DFT results

## Zn₃RhLa₃Ge₂ in P-62m, #189
vdW-DF2 results
density of states within about 0.4 eV of the Fermi level: 0.453 states/eV per atom

## 2H ε-GaSe, platinum on the selenium site (site 2 of 2), 25% Pt substitution
rVV10 results
mean distance from the doped site to its 3 nearest neighbours: 2.511 Å
change in volume per atom: -5.550 %

## Ni₂ZrSi₂ in I4/mmm, #139, aluminum on the nickel site, 1/10 substitution
DFT-PBEsol results
density of states within about 0.4 eV of the Fermi level: 0.478 states/eV per atom

## Ir₂BaBAs (100) surface in I4mm, #107, d_slab = 6.0 Å
DFT-r2SCAN results
mean distance to the nearest neighbour: 2.362 Å
distance between the film's outermost nuclei: 4.973 Å
shortest distance between two atoms: 1.983 Å